Task: estimate the HSE06 result for an O vacancy with added H near the interface of Hf<sub>0.5</sub>Zr<sub>0.5</sub>O<sub>2</sub>/SiO<sub>2</sub> on Si(001) (0.1 Å into the amorphous SiO2 from interface 2, the first interface of SiO2 with Hf0.5Zr0.5O2) (remark: one site in one model; a metastable level; the passivant doesn't stay bonded at the defect; its depth differs with its charge; this method missed its lab check).
Answer: transition level above valence band of Si (+3/+2) 0.70 eV

Task: estimate the r²SCAN result for an O vacancy with added Cl near the interface of HfO2/SiO2 on Si(001) (0.1 Å into the amorphous SiO2 from interface 1, the upper (001) face of Si against SiO2) (remark: one site in one model; one charge is only metastable; the passivant doesn't stay bonded at the defect; its rebonding leaves an atom further out short of a bond; its depth differs with its charge; the same calculation in HSE06 missed its lab check).
Answer: transition level above valence band of Si (0/-1) -1.71 eV

Task: estimate the TASK result for a V_Si-3H complex near the Si<sub>4</sub>O<sub>5</sub>N<sub>2</sub>/Si(001) interface (1.0 Å into the Si from interface 1) (remark: one site in one model; one charge is only metastable; the same calculation in HSE06 missed its lab check).
Answer: transition level above valence band of Si (+2/+1) -1.59 eV

Task: estimate the HSE06 result for a Si vacancy near the interface of SiO2 on Si(111) (3.8 Å into the Si from interface 2, at a site bonded to 4 Si) (remark: one site in one model; one charge is only metastable; a nearby site is lower; a lower state of another sort isn't counted; includes a wider rearrangement of the stack; the defect moves or rebonds away from this site; this method missed its lab check).
Answer: transition level above valence band of Si (+1/0) -0.34 eV, transition level below conduction band of Si (+1/0) 1.47 eV, transition level above valence band of amorphous SiO2 (+1/0) 3.31 eV, transition level below conduction band of amorphous SiO2 (+1/0) 4.17 eV, transition level above valence band of Si (0/-1) 1.17 eV and transition level below conduction band of Si (0/-1) -0.04 eV